zincite (ZnO), substitutional C on the O site, charge +1, spin 3/2, about C3v symmetry, nucleus: Zn with 3 O at 1.93 Å and 1 C at 2.17 Å, 2.17 Å from the atom with the most spin / HSE06 (remark: this charge is never the stable one; the isotropic part lacks core polarization) / isotropic ⁶⁷Zn hyperfine coupling a: -4.09 MHz / axial ⁶⁷Zn hyperfine coupling b (A∥ = a + 2b): 4.13 MHz
InGaZnO₄ [P2/m, no. 10], defect pair of a Zn-on-Ga antisite defect and substitutional N on the O site, Ga and Zn ordered in rows, charge +1, spin 1/2, on the O site with 2 Ga and 2 Zn at a mean 1.99 Å, about Cs symmetry, nucleus: Zn with 4 O at 1.91 to 2.01 Å, part of the defect, 3.16 Å from the atom with the most spin / PBEsol on HSE06 geometries (remark: this charge is never the stable one; the isotropic part lacks core polarization) / isotropic ⁶⁷Zn hyperfine coupling a: -0.64 MHz / axial ⁶⁷Zn hyperfine coupling b (A∥ = a + 2b): 0.10 MHz